r2SCAN meta-GGA predicts that Ni6IrPd (space group P4/mmm) has an imaginary part of the interband dielectric function at 0.5 eV of 108, an imaginary part of the interband dielectric function at 0.75 eV of 58, an imaginary part of the interband dielectric function at 1 eV of 44, an imaginary part of the interband dielectric function at 1.25 eV of 39, an imaginary part of the interband dielectric function at 1.5 eV of 32 and an imaginary part of the interband dielectric function at 2 eV of 26. r2SCAN meta-GGA predicts that Ca6Mg5Zn (space group Cmmm) has an imaginary part of the interband dielectric function at 3 eV of 5.2 and an imaginary part of the interband dielectric function at 5 eV of 1.8. r²SCAN+rVV10 predicts that CaIn2Bi (space group I-4m2) has an imaginary part of the interband dielectric function at 0.5 eV of 128, an imaginary part of the interband dielectric function at 0.75 eV of 77, an imaginary part of the interband dielectric function at 1 eV of 55, an imaginary part of the interband dielectric function at 1.25 eV of 42, an imaginary part of the interband dielectric function at 1.5 eV of 35 and an imaginary part of the interband dielectric function at 2 eV of 21. r2SCAN meta-GGA gives LaRhPd (space group Imma) an imaginary part of the interband dielectric function at 0.5 eV of 45, an imaginary part of the interband dielectric function at 0.75 eV of 37, an imaginary part of the interband dielectric function at 1 eV of 33, an imaginary part of the interband dielectric function at 1.25 eV of 39, an imaginary part of the interband dielectric function at 1.5 eV of 39 and an imaginary part of the interband dielectric function at 2 eV of 23. r2SCAN meta-GGA gives Nb2Ge (space group I4/mmm) an imaginary part of the interband dielectric function at 0.5 eV of 85, an imaginary part of the interband dielectric function at 0.75 eV of 50, an imaginary part of the interband dielectric function at 1 eV of 39, an imaginary part of the interband dielectric function at 1.25 eV of 30, an imaginary part of the interband dielectric function at 1.5 eV of 32 and an imaginary part of the interband dielectric function at 2 eV of 22. r2SCAN meta-GGA predicts that AuHfN (space group Pmmn) has an imaginary part of the interband dielectric function at 3 eV of 7.6 and an imaginary part of the interband dielectric function at 5 eV of 7.9. r2SCAN meta-GGA predicts that LiY4S5 (space group I4/m) has an imaginary part of the interband dielectric function at 0.5 eV of 8.1, an imaginary part of the interband dielectric function at 0.75 eV of 15, an imaginary part of the interband dielectric function at 1 eV of 22, an imaginary part of the interband dielectric function at 1.25 eV of 7.9, an imaginary part of the interband dielectric function at 1.5 eV of 3.6 and an imaginary part of the interband dielectric function at 2 eV of 1.4. r2SCAN meta-GGA predicts that AgAl4 (space group I4/m) has an imaginary part of the interband dielectric function at 3 eV of 12 and an imaginary part of the interband dielectric function at 5 eV of 2.1. r2SCAN meta-GGA gives Al4Si (space group I4/m) an imaginary part of the interband dielectric function at 3 eV of 9.2 and an imaginary part of the interband dielectric function at 5 eV of 1.8. r2SCAN meta-GGA gives LaNb2O6 (space group C2/m) an imaginary part of the interband dielectric function at 0.5 eV of 0.00, an imaginary part of the interband dielectric function at 0.75 eV of 0.83, an imaginary part of the interband dielectric function at 1 eV of 3.1, an imaginary part of the interband dielectric function at 1.25 eV of 3.8, an imaginary part of the interband dielectric function at 1.5 eV of 0.94 and an imaginary part of the interband dielectric function at 2 eV of 2.6. r2SCAN meta-GGA gives YRu2Ga2B (space group P4/mmm) an imaginary part of the interband dielectric function at 3 eV of 14 and an imaginary part of the interband dielectric function at 5 eV of 9.7. r2SCAN meta-GGA gives Sr2IrInN (space group P4/mmm) an imaginary part of the interband dielectric function at 3 eV of 6.4 and an imaginary part of the interband dielectric function at 5 eV of 4.3.